First-principles data

Compound & Space group & Theory & Result \\
\hline
Cs2VI2Cl4 & Immm & r2SCAN+U+rVV10 & other spins edge below the valence band top 0.00 eV; other spins edge above the conduction band bottom 0.93 eV \\
Ag5In6 & C2/m & r2SCAN meta-GGA & width of hyperbolic range 0.00 eV; mean interband ε2 from 800 to 2500 nm 70 \\
Li2NiCl5 & Cmcm & r2SCAN+U+rVV10 shifted to the HSE06 gap & refractive index at 589 nm (along a) 1.87; refractive index at 589 nm (along b) 1.91; refractive index at 589 nm (along c) 2.03 \\
KAgRe2O8 & C2/m & r2SCAN meta-GGA & volume 16 Å³/atom \\
Sr2AmTaO6 & P21/c & r2SCAN meta-GGA & sizes of spin moments (with spin-orbit coupling, Am) 5.17 μB; net spin moment (with spin-orbit coupling) 5.83 μB per formula unit \\
HfZr2Si2 & P4/mbm & r2SCAN meta-GGA & field gradient Vzz (Hf) 3.74 ×10²¹ V/m²; field gradient's asymmetry (Hf) 0.00; quadrupole coupling size (Hf) 305 MHz; highest NQR line (Hf) 65.3 MHz; field gradient Vzz (Zr) 0.49 ×10²¹ V/m²; field gradient's asymmetry (Zr) 0.58 \\
Ca2Pt4SnSi3 & P-4m2 & r2SCAN meta-GGA & absorption of a small sphere in water (400 to 700 nm) 29 μm²/μm³; absorption of a small sphere in water (700 to 1350 nm) 5.3 μm²/μm³ \\
Mn2SiF8 & C2/m & r2SCAN+U & elastic constant (C11) 204 GPa; elastic constant (C12) 39.0 GPa; elastic constant (C13) 78.4 GPa; elastic constant (C22) 163 GPa; elastic constant (C23) 45.5 GPa; elastic constant (C33) 162 GPa \\